Calculated properties

Q: What does RPBE//rev-vdW-DF2 give for AlCl3F adsorbed on Al-terminated γ-TiAl(110) (remark: the same calculation in rev-vdW-DF2 missed its lab check)?
A: The formation energy relative to Al(s), HCl(g), HF(g) and H2(g) is -5.27 eV.

Q: What does HISS give for an O vacancy near the interface of SiO2 on GaN(1-100) (0.7 Å into the amorphous SiO2 from interface 2, at a site bonded to 1 Ga + 1 Si, Fermi level at the VBM of GaN, against O2 molecules) (remark: one site in one model; not converged with the cell's size; not checked against measurements)?
A: The E_form(q = +2) is 0.87 eV and the E_form(q = +1) is 3.11 eV.

Q: What does r2SCAN meta-GGA give for N occupying the oxygen site in underdense a-InGaZnO4 (ρ = 4.75 g cm⁻³) (threefold O site in the pristine host with Zn at 2.06 Å and In at 2.07 and 2.09 Å, EF = EC, ½N2 and ½O2 as references) (remark: a learned potential made the glass; not checked against measurements, and a related check on crystals missed; a single hole may be bound too weakly; one site in one model)?
A: The E_form, charge state 0 is 4.15 eV.

Q: What does RPBE//rev-vdW-DF2 give for SiCl2F adsorbed on Si-terminated Mo3Si(110) (remark: the same calculation in rev-vdW-DF2 missed its lab check)?
A: The formation energy ΔEf with respect to gaseous HF, SiH4, HCl and H2 is -3.00 eV.

Q: What does RPBE//rev-vdW-DF2 give for CCCCC adsorbed on Si-terminated tetragonal WSi2(112) (remark: the same calculation in rev-vdW-DF2 missed its lab check; the surface itself rearranges)?
A: The energy of formation from CH4(g) and H2(g) is 10.09 eV.

Q: What does rev-vdW-DF2 give for NiI/NiSi(010) (Ni/Si-terminated, axis convention b < a < c) (remark: this method missed its lab check)?
A: The formation energy, ΔE_form, using solid Ni, HI gas and H2 gas as references is -2.17 eV.

Task: estimate the rev-vdW-DF2 result for Ta(cyclo[CCHCHCHCH])(CO)4 adsorbed on Si-terminated TaSi2(10-12) (remark: this method missed its lab check; the surface itself rearranges).
Answer: formation energy relative to Ta(s), CH4(g), H2O(g) and H2(g) 11.61 eV

Q: What does rev-vdW-DF2 give for Al(CH3CH(CH2)CH3)(acac) adsorbed on Al-terminated RuAl(100) (acac: acetylacetonate) (remark: this method missed its lab check)?
A: The formation energy relative to Al(s), CH4(g), H2O(g) and H2(g) is 3.67 eV.

Q: What does HSE06 hybrid DFT give for a Ge vacancy near the interface of SiO2 on Si0.75Ge0.25(001) strained to Si (2.1 Å into the Si0.75Ge0.25 from interface 1, at a site bonded to 1 Ge + 3 Si, Fermi level at the VBM of Si0.75Ge0.25, against Ge) (remark: one site in one model; not converged with the cell's size; not checked against measurements)?
A: The E_form(q = +2) is 2.48 eV.

Q: What does optB88-vdW//rev-vdW-DF2 give for SiOH on the (0001) surface of ruthenium (remark: the same calculation in rev-vdW-DF2 missed its lab check)?
A: The formation energy relative to H2O(g), SiH4(g) and H2(g) is -2.47 eV.

Task: estimate the HISS result for F_O in amorphous In-Ga-Zn-O (In:Ga:Zn = 2:3:1) (threefold O site in the pristine host with Ga at 1.83 Å and In at 2.01 and 2.33 Å, EF = EC, ½F2 and ½O2 as references) (remark: a learned potential made the glass; not checked against measurements; one site in one model).
Answer: E_form, charge state +1 -0.24 eV

Q: What does r2SCAN+rVV10//rev-vdW-DF2 give for CNH2 adsorbed on N/Ti-terminated TiN(100) (remark: the same calculation in rev-vdW-DF2 missed its lab check)?
A: The formation energy relative to CH4(g), NH3(g) and H2(g) is 3.02 eV.

Task: estimate the optB88-vdW//rev-vdW-DF2 result for MoHCp2 adsorbed on Si-terminated hexagonal MoSi2(10-11) (remark: the same calculation in rev-vdW-DF2 missed its lab check; the surface itself rearranges).
Answer: formation energy, ΔE_form, using solid Mo, CH4 gas and H2 gas as references 9.98 eV

Task: estimate the HSE06 hybrid DFT result for substitutional indium (In_Al) near the interface in an amorphous Al2O3-on-InGaZnO4 stack, both layers amorphous (0.8 Å into the amorphous Al2O3 from interface 1, at a site bonded to 4 O, Fermi level at the VBM of amorphous InGaZnO4, against tetragonal In and fcc Al) (remark: one site in one model; not converged with the cell's size; a hybrid's energy for a metal is a doubtful reference; not checked against measurements).
Answer: E_form(q = 0) 4.79 eV

Q: What does optB88-vdW//rev-vdW-DF2 give for CH3N(C)CHCO on the (0001) surface of cobalt (remark: the same calculation in rev-vdW-DF2 missed its lab check)?
A: The formation energy ΔEf with respect to gaseous CH4, NH3, H2O and H2 is 5.00 eV.

Q: What does optB88-vdW//rev-vdW-DF2 give for CH2CHCH adsorbed on the Al(CH3)-precovered (6.4 nm⁻²), Al/Ni-terminated NiAl(110) surface (0.94 nm² of surface per periodic cell) (remark: the same calculation in rev-vdW-DF2 missed its lab check on clean surfaces; the layer rearranges into a higher form than its reference, and a lower one may exist; an adsorbed state may be short-lived)?
A: The energy of formation from CH4(g) and H2(g) is 4.68 eV and the adsorption energy penalty vs. the clean surface (positive = weaker binding) is 1.29 eV.